DFT results

Task: estimate the LDA result for tetragonal ordered MgSe0.625S0.375 [I4/mmm, #139].
Answer: alloy formation enthalpy from the Fm-3m parent compounds MgS and MgSe 19.64 meV/atom